Formula	Symmetry	Method	Result
Eu2AlTiO6	P21/c	r²SCAN	N_5d(E_F) of Eu in states/(eV·Eu atom) 0.027; N_4f(E_F) of Eu in states/(eV·Eu atom) 4.69; N_3p(E_F) of Al in states/(eV·Al atom) 0.002; N_3d(E_F) of Ti in states/(eV·Ti atom) 0.061; N_2p(E_F) of O in states/(eV·O atom) 0.073
Sb2Se	Cmm2	r2SCAN+rVV10	N_5s(E_F) of Sb in states/(eV·Sb atom) 0.054; N_5p(E_F) of Sb in states/(eV·Sb atom) 0.34; N_4p(E_F) of Se in states/(eV·Se atom) 0.19
Fe17Nd2N3	R-3m	r²SCAN	N_5d(E_F) of Nd in states/(eV·Nd atom) 0.25; N_3d(E_F) of Fe in states/(eV·Fe atom) 0.31; N_2p(E_F) of N in states/(eV·N atom) 0.23
Pt2Rh3Mo4	C2/m	r²SCAN	N_4d(E_F) of Mo in states/(eV·Mo atom) 0.85; N_4d(E_F) of Rh in states/(eV·Rh atom) 0.56; N_5d(E_F) of Pt in states/(eV·Pt atom) 0.35
Ca6Sn2NSe	Fm-3m	r2SCAN+rVV10	N_3d(E_F) of Ca in states/(eV·Ca atom) 0.34; N_5s(E_F) of Sn in states/(eV·Sn atom) 0.007; N_5p(E_F) of Sn in states/(eV·Sn atom) 1.73; N_2p(E_F) of N in states/(eV·N atom) 0.053; N_4p(E_F) of Se in states/(eV·Se atom) 0.053
GaRu5Mo2B2	P4/mbm	r²SCAN	N_4d(E_F) of Mo in states/(eV·Mo atom) 0.65; N_4d(E_F) of Ru in states/(eV·Ru atom) 0.26; N_4s(E_F) of Ga in states/(eV·Ga atom) 0.011; N_4p(E_F) of Ga in states/(eV·Ga atom) 0.056; N_2p(E_F) of B in states/(eV·B atom) 0.044
Cu4Pd5Fe	P4/mmm	r²SCAN	N_3d(E_F) of Fe in states/(eV·Fe atom) 0.93; N_4d(E_F) of Pd in states/(eV·Pd atom) 0.22; N_3d(E_F) of Cu in states/(eV·Cu atom) 0.16
WVNbTa	F-43m	r²SCAN	N_5d(E_F) of Ta in states/(eV·Ta atom) 0.66; N_4d(E_F) of Nb in states/(eV·Nb atom) 0.68; N_3d(E_F) of V in states/(eV·V atom) 0.97; N_5d(E_F) of W in states/(eV·W atom) 0.46
V2W2Mo5	P-1	r²SCAN	N_3d(E_F) of V in states/(eV·V atom) 0.56; N_5d(E_F) of W in states/(eV·W atom) 0.31; N_4d(E_F) of Mo in states/(eV·Mo atom) 0.36
Ni9Ta2Ge	P4/mmm	r²SCAN	N_5d(E_F) of Ta in states/(eV·Ta atom) 0.89; N_3d(E_F) of Ni in states/(eV·Ni atom) 0.53; N_4s(E_F) of Ge in states/(eV·Ge atom) 0.017; N_4p(E_F) of Ge in states/(eV·Ge atom) 0.80
La2TeI2	R-3m	r2SCAN+rVV10	N_5d(E_F) of La in states/(eV·La atom) 0.92; N_4f(E_F) of La in states/(eV·La atom) 0.21; N_5s(E_F) of Te in states/(eV·Te atom) 0.001; N_5p(E_F) of Te in states/(eV·Te atom) 0.036; N_5p(E_F) of I in states/(eV·I atom) 0.042
PtZr4	I4/m	r²SCAN	N_4d(E_F) of Zr in states/(eV·Zr atom) 0.86; N_5d(E_F) of Pt in states/(eV·Pt atom) 0.16
FeNiIr6	P4/mmm	r²SCAN	N_3d(E_F) of Fe in states/(eV·Fe atom) 0.50; N_3d(E_F) of Ni in states/(eV·Ni atom) 1.10; N_5d(E_F) of Ir in states/(eV·Ir atom) 0.94
Sr5Ga2Al3Sn	P-6m2	r²SCAN	N_4d(E_F) of Sr in states/(eV·Sr atom) 0.31; N_4s(E_F) of Ga in states/(eV·Ga atom) 0.028; N_4p(E_F) of Ga in states/(eV·Ga atom) 0.46; N_3p(E_F) of Al in states/(eV·Al atom) 0.28; N_5s(E_F) of Sn in states/(eV·Sn atom) 0.008; N_5p(E_F) of Sn in states/(eV·Sn atom) 0.38
NbFeSi	Pnma	r²SCAN	N_4d(E_F) of Nb in states/(eV·Nb atom) 0.74; N_3d(E_F) of Fe in states/(eV·Fe atom) 0.82; N_3p(E_F) of Si in states/(eV·Si atom) 0.12
Ag2TeSe2	C2/m	r2SCAN+rVV10	N_4d(E_F) of Ag in states/(eV·Ag atom) 0.036; N_5s(E_F) of Te in states/(eV·Te atom) 0.007; N_5p(E_F) of Te in states/(eV·Te atom) 0.45; N_4p(E_F) of Se in states/(eV·Se atom) 0.15
SnNb2Ti3	Cmmm	r²SCAN	N_3d(E_F) of Ti in states/(eV·Ti atom) 1.12; N_4d(E_F) of Nb in states/(eV·Nb atom) 1.08; N_5s(E_F) of Sn in states/(eV·Sn atom) 0.015; N_5p(E_F) of Sn in states/(eV·Sn atom) 0.19
SnZrPd2	P6_3/mmc	r²SCAN	N_4d(E_F) of Pd in states/(eV·Pd atom) 0.36; N_4d(E_F) of Zr in states/(eV·Zr atom) 1.29; N_5s(E_F) of Sn in states/(eV·Sn atom) 0.022; N_5p(E_F) of Sn in states/(eV·Sn atom) 0.53
Al4PdLaGe2	R-3m	r²SCAN	N_5d(E_F) of La in states/(eV·La atom) 0.28; N_4f(E_F) of La in states/(eV·La atom) 0.054; N_4d(E_F) of Pd in states/(eV·Pd atom) 0.072; N_3p(E_F) of Al in states/(eV·Al atom) 0.16; N_4s(E_F) of Ge in states/(eV·Ge atom) 0.006; N_4p(E_F) of Ge in states/(eV·Ge atom) 0.15
Pd2CoFe	Cm	r²SCAN	N_3d(E_F) of Fe in states/(eV·Fe atom) 0.30; N_3d(E_F) of Co in states/(eV·Co atom) 0.75; N_4d(E_F) of Pd in states/(eV·Pd atom) 0.24
ZrScY2	P4mm	r²SCAN	N_4d(E_F) of Y in states/(eV·Y atom) 1.29; N_3d(E_F) of Sc in states/(eV·Sc atom) 0.86; N_4d(E_F) of Zr in states/(eV·Zr atom) 1.01
InNb3Ti4	P4/mmm	r²SCAN	N_3d(E_F) of Ti in states/(eV·Ti atom) 0.97; N_4d(E_F) of Nb in states/(eV·Nb atom) 1.01; N_5s(E_F) of In in states/(eV·In atom) 0.038; N_5p(E_F) of In in states/(eV·In atom) 0.29
IrRhWV	I-4m2	r²SCAN	N_3d(E_F) of V in states/(eV·V atom) 1.24; N_5d(E_F) of W in states/(eV·W atom) 0.68; N_4d(E_F) of Rh in states/(eV·Rh atom) 0.32; N_5d(E_F) of Ir in states/(eV·Ir atom) 0.37
In2AuLa3	P4/mmm	r²SCAN	N_5d(E_F) of La in states/(eV·La atom) 0.99; N_4f(E_F) of La in states/(eV·La atom) 0.10; N_5d(E_F) of Au in states/(eV·Au atom) 0.11; N_5s(E_F) of In in states/(eV·In atom) 0.038; N_5p(E_F) of In in states/(eV·In atom) 0.39